Calculated properties

yttrium zinc chromium sulfide (Y₁₆Zn₇CrS₃₂) in P4̄3m | r2SCANh | density 3.70 g/cm3 | E_compound − E_competing phases 65 meV/atom
ZnCuAgGeTe₄ in I4̄ | r2SCAN+rVV10 | density 6.01 g/cm3 | E_compound − E_competing phases 3 meV/atom | crystal binding energy relative to isolated atoms 3.08 eV/atom